compound, symmetry, system, theory, remark, result
amorphous HfO2 bearing 6.7 OH groups per square nanometer, -, "surface O atom (bonded to Hf, and to Zr of the adsorbate; level with the adsorbate-free surface's top heavy atom) beside the adsorbed product of the step O-H* + ZrCp(NMe2)3 → O-Zr(C5H5)(NMe2)2* + HNMe2, at a coverage of 0.84/nm²", r2SCAN on r2SCAN+rVV10 geometries, "one small patch, and a learned potential made the glass; the product may have lower forms", "Bader charge of O (ground state) -1.22 e; Bader charge of O (with the core hole, counting its charge) -0.74 e"
hexagonal La2O3, P-3m1, "Y on La's site next to interstitial H, charge +1", r2SCAN meta-GGA, -, Bader charge of O (one atom 3.8 Å from the defect's centre) -1.37 e; Bader charge of La (one atom 4.1 Å from the defect's centre) 2.09 e; Bader charge of O (one atom 4.6 Å from the defect's centre) -1.36 e; Bader charge of La (one atom 4.6 Å from the defect's centre) 2.10 e; Bader charge of O (one atom 5.1 Å from the defect's centre) -1.37 e; Bader charge of O (one atom 5.5 Å from the defect's centre) -1.36 e
monoclinic zirconium(IV) oxide, "P2_1/c, no. 14", "zirconium-site hafnium adjacent to zirconium-site hafnium, charge 0, atom: O with 2 Hf at 2.14 to 2.25 Å and 2 Zr at 2.17 to 2.28 Å, 2.1 Å from the defect", r2SCAN meta-GGA, -, Bader charge of O (ground state) -1.36 e; change in the Bader charge of O (from the perfect crystal) 0.00 e
"hydroxylated wurtzite ZnO(0001), with 5.6 bridging OH per nm²", -, "O atom (in C2H5OZn; bonded to C and Zn) of the adsorbed product of the step O-ZnEt* + N2O → O-Zn(OEt)* + N2 (earlier: ZnEt2 binds at O-H and loses Et as C2H6), coverage 0.92 per nm²", r2SCAN on r2SCAN+rVV10 geometries, the slab has an unscreened polarization field; the product may have lower forms, "Bader charge of O (ground state) -1.18 e; Bader charge of O (with the core hole, counting its charge) -0.69 e; adsorbate's gain of Bader electrons with the core hole (which overstates the charge transfer) 0.23"
trigonal V2N (divanadium nitride), "P-31m, no. 162", "oxygen hopping between interstitial positions, highest TS for 2D diffusion in the (001) plane, O coordination: 4 V", r2SCAN meta-GGA, -, Bader charge of O -1.23 e; Bader volume of O 9.1 Å³
clean MgO(100) surface, -, "surface O atom (bonded to 5 Mg, and to Al of the adsorbate; 0.3 Å above the adsorbate-free surface's top heavy atom) beside intact adsorbed AlMe2(OiPr), at a coverage of 0.71/nm²", r2SCAN on r2SCAN+rVV10 geometries, -, "Bader charge of O (ground state) -1.71 e; Bader charge of O (with the core hole, counting its charge) -0.98 e"
amorphous Ta2O5 bearing 4.7 OH groups per square nanometer, -, "O atom (in C3H8AlO2; bonded to C and Al; accepting an H bond from O) of the adsorbed product of the step O-AlMe(OiPr)* + H2O → O-Al(OH)(OiPr)* + CH4 (earlier: AlMe2(OiPr) monomer binds at O-H and loses Me as CH4), at a coverage of 0.79/nm²", r2SCAN on r2SCAN+rVV10 geometries, "one small patch, and a learned potential made the glass; the surface is metastable, as it has a lower form; the product may have lower forms", "Bader charge of O (ground state) -1.36 e; Bader charge of O (with the core hole, counting its charge) -0.77 e; adsorbate's gain of Bader electrons with the core hole (which overstates the charge transfer) 0.14"
antiferrodistortive strontium titanium trioxide, -, "titanium-site aluminum adjacent to oxygen-site fluorine, charge 0, on the O site with 2 Ti at 1.96 Å and 4 Sr at 2.76 Å, atom: O with 1 Al at 1.91 Å, 1 Ti at 1.92 Å and 4 Sr at 2.72 to 2.82 Å, 1.9 Å from the defect", r2SCAN meta-GGA, -, Bader charge of O (ground state) -1.42 e; change in the Bader charge of O (from the perfect crystal) -0.11 e
tetragonal TiTaN2, "I4_1/amd, no. 141", "one O atom captured by the Ta monovacancy, O surrounded by 1 Ti + 2 Ta + 3 N, with one Ti atom shifted off its own site onto an Ta site", r2SCAN meta-GGA, "the real crystal is probably full of vacancies, unlike this ideal one", Bader charge of O -1.05 e; Bader volume of O 9.0 Å³
hydroxyl-terminated α-Al2O3(0001) at a bridging OH coverage of 15.3 nm⁻², -, "O atom (in C4H10AlO3; bonded to H, O and Al; donating an H bond to O) of the adsorbed product of the step O-AlEt2* + O3 → O-AlEt(CH2CH2-OOOH)* (earlier: AlEt3 monomer binds at O-H and loses Et as C2H6), at a coverage of 0.73/nm²", r2SCAN on r2SCAN+rVV10 geometries, "the product may have lower forms; less sure, as electrons probably drifted into a level that the hole pulls down", "Bader charge of O (with the core hole, counting its charge) -0.49 e; adsorbate's gain of Bader electrons with the core hole (which overstates the charge transfer) 0.18"
monoclinic gallium sesquioxide, -, "gallium-site magnesium adjacent to oxygen-site sulfur, charge +1, on the Ga site with 6 O at 1.94 to 2.07 Å and the O site with 3 Ga at 1.84 to 1.94 Å, atom: O with 1 S at 1.70 Å and 2 Ga at 1.96 to 2.18 Å, 1.7 Å from the defect", r2SCAN meta-GGA, -, Bader charge of O (ground state) -1.17 e; change in the Bader charge of O (from the perfect crystal) 0.13 e
zircon-type hafnium(IV) silicate, -, "silicon-site phosphorus adjacent to a silicon antisite on the hafnium site, q = +1", r2SCAN meta-GGA, -, Bader charge of O (mean over 2 atoms 1.6 Å from the defect's centre) -1.48 e; Bader charge of Si (one atom 1.8 Å from the defect's centre) 3.19 e; Bader charge of O (one atom 1.9 Å from the defect's centre) -1.57 e; Bader charge of O (one atom 2.3 Å from the defect's centre) -1.48 e; Bader charge of O (mean over 2 atoms 2.4 Å from the defect's centre) -1.58 e; Bader charge of O (one atom 3.0 Å from the defect's centre) -1.47 e